Compound & Case & Method & Length of the breaking Ru-C bond in the transition state [Å] & TS imaginary mode frequency with a frozen slab (absolute value) [cm⁻¹] & Bader charge on the adsorbate in the transition state (net) [e] & ΔZPE‡ (forward) [eV] \\
\hline
reaction Ru(chd)(CO)* → Ru(CO)* + chd* on Ru(10-15) & chd: 1,3-cyclohexadiene & rev-vdW-DF2 & 3.28 & 83 & -0.70 & -0.02 \\